r²SCAN predicts that cubic iron cobalt aluminum silicide FeCoAlSi (F4̄3m, cubic) has a shear elastic modulus of 137 GPa, a Young's modulus of 339 GPa, a Poisson's ratio of 0.24, a D_calc of 6.60 g cm⁻³, a hydrostatic bulk modulus of 215 GPa and a universal elastic anisotropy index of 0.17. r²SCAN gives orthorhombic intermetallic Nb₂Ni₂Sn (Cmmm, orthorhombic) a shear elastic modulus of 70.2 GPa, a Young's modulus of 185 GPa, a Poisson's ratio of 0.32, a D_calc of 9.06 g cm⁻³, a hydrostatic bulk modulus of 170 GPa and a universal elastic anisotropy index of 0.32. r²SCAN+rVV10 predicts that tetragonal zinc beryllium telluride ZnBeTe₂ (I4̄2d, tetragonal) has a shear elastic modulus of 32.9 GPa, a Young's modulus of 82.7 GPa, a Poisson's ratio of 0.26, a D_calc of 5.46 g cm⁻³, a hydrostatic bulk modulus of 56.5 GPa and a universal elastic anisotropy index of 0.50. r²SCAN+U predicts that ganomalite (Ca₅Pb₉MnSi₉O₃₃) has a shear elastic modulus of 33.2 GPa, a Young's modulus of 81.1 GPa, a Poisson's ratio of 0.22, a D_calc of 5.66 g cm⁻³, a hydrostatic bulk modulus of 45.6 GPa and a universal elastic anisotropy index of 0.45. When Ca5Pb9MnSi9O33 (P-6) is measured, the density is 5.69 g/cm³ (ganomalite, calculated from unit cell, X-ray cell). r²SCAN predicts that tetragonal intermetallic Mg₂Zn₂Al (P4/mbm, tetragonal) has a shear elastic modulus of 30.9 GPa, a Young's modulus of 79.4 GPa, a Poisson's ratio of 0.29, a D_calc of 3.79 g cm⁻³, a hydrostatic bulk modulus of 61.2 GPa and a universal elastic anisotropy index of 0.09. r²SCAN gives monoclinic NaCaSiO₃(OH) (P2₁, monoclinic) a shear elastic modulus of 48.2 GPa, a Young's modulus of 122 GPa, a Poisson's ratio of 0.27, a D_calc of 2.80 g cm⁻³, a hydrostatic bulk modulus of 87.3 GPa and a universal elastic anisotropy index of 0.25. r²SCAN gives monoclinic Rh₄Ge₃As (Pm, monoclinic) a shear elastic modulus of 80.1 GPa, a Young's modulus of 209 GPa, a Poisson's ratio of 0.30, a D_calc of 9.61 g cm⁻³, a hydrostatic bulk modulus of 175 GPa and a universal elastic anisotropy index of 0.40. r²SCAN predicts that tetragonal intermetallic Ta₄NiIr (I422, tetragonal) has a shear elastic modulus of 83.8 GPa, a Young's modulus of 226 GPa, a Poisson's ratio of 0.35, a D_calc of 16.4 g cm⁻³, a hydrostatic bulk modulus of 245 GPa and a universal elastic anisotropy index of 0.65.